First-principles data

PET-OMat-S (machine-learned potential) gives Na2Al2SiGe (space group P4mm) a lowest optical phonon at the zone centre (negative if imaginary) of 94.84 cm⁻¹.
MACE-MPA-0 (machine-learned potential) gives PtCoSi (space group Pm) a lowest optical phonon at the zone centre (negative if imaginary) of 55.03 cm⁻¹.
CHGNet 0.3.0 (machine-learned potential) predicts that the scandium gallium aluminum oxide ScGaAl2O6 (space group R3) has a lowest optical phonon at the zone centre (negative if imaginary) of 167.7 cm⁻¹.
MACE-MPA-0 (machine-learned potential) gives the sodium yttrium selenide NaYSe2 (space group R-3m) a lowest optical phonon at the zone centre (negative if imaginary) of 115.3 cm⁻¹.
rev-vdW-DF2 predicts that a sheet of WAsBr (+1% biaxial strain in its plane) has a lowest optical phonon at the zone centre (negative if imaginary) of 133.4 cm⁻¹.
Stillinger-Weber (force field) predicts that the cadmium zinc telluride CdZnTe2 (space group Pmc21) has a lowest optical phonon at the zone centre (negative if imaginary) of 51.74 cm⁻¹.
PET-MAD-S 1.6 (machine-learned potential) predicts that In2PSb (space group P-4m2) has a lowest optical phonon at the zone centre (negative if imaginary) of 55.58 cm⁻¹.
PBEsol predicts that cubic perovskite PbZrO3 (at 2 GPa) has a lowest optical phonon at the zone centre (negative if imaginary) of -134.5 cm⁻¹.
PBE gives In2AlAs2Sb (space group P3m1) a lowest optical phonon at the zone centre (negative if imaginary) of 27.78 cm⁻¹.
EAM (force field) gives CoNiCu2 intermetallic (space group Pmm2) a lowest optical phonon at the zone centre (negative if imaginary) of 63.22 cm⁻¹.
MACE-MPA-0 (machine-learned potential) gives the aluminum nitride AlN (on the lattice of WN) a lowest optical phonon at the zone centre (negative if imaginary) of -74.76 cm⁻¹.
vdW-DF-cx predicts that wurtzite SiGe (space group P63mc) (+3.6% biaxial strain in the (0001) plane) has a lowest optical phonon at the zone centre (negative if imaginary) of 64.53 cm⁻¹.